r²SCAN predicts that tetragonal Sr₂CoAsN (P4/mmm, #123) has an electrons per atom (filled shells, N 2p) of 4.6 and a band centre from the Fermi level (filled shells, N 2p) of -3.74 eV. r²SCAN gives AgAuAl (Cmcm) an elastic constant (C44) of 41.9 GPa, an elastic constant (C55) of 34.6 GPa and an elastic constant (C66) of 52.1 GPa.